{"formula": "a (110) superlattice of perovskite SrTiO3 and SrHfO3", "case": "3 and 1 cation planes in turn, stress-free, space group P21", "xc": "r2SCAN+rVV10", "remark": "not checked against measurements", "oxygen character of the valence-band-edge states": 0.98, "CBM Ti fraction": 0.87, "CBM Hf fraction": 0.05}
{"formula": "Zn-doped rock-salt MgO (2 Zn replacing Mg in 16 formula units)", "case": "one quasi-random cell, stress-free, space group Fmmm", "xc": "r2SCAN+rVV10", "remark": "not checked against measurements", "oxygen character of the valence-band-edge states": 0.81, "zinc character of the valence-band-edge states": 0.17, "CBM O fraction": 0.48, "CBM Mg fraction": 0.29, "CBM Zn fraction": 0.23}
{"formula": "Ge-doped SrHfO3 perovskite (1 Ge replacing Hf per 8 f.u.)", "case": "unstressed R-3 structure", "xc": "r2SCAN+rVV10", "remark": "not checked against measurements; functionals give different space groups", "oxygen character of the valence-band-edge states": 0.97, "CBM Hf fraction": 0.57, "CBM O fraction": 0.18, "CBM Ge fraction": 0.16, "CBM Sr fraction": 0.09}
{"formula": "Ba4Hf3O10 (Ruddlesden-Popper)", "case": "epitaxial (001) film, 0% in-plane biaxial strain, I4/mmm symmetry", "xc": "r2SCAN+rVV10", "remark": "not checked against measurements", "oxygen character of the valence-band-edge states": 0.99, "CBM Hf fraction": 0.88, "CBM Ba fraction": 0.08}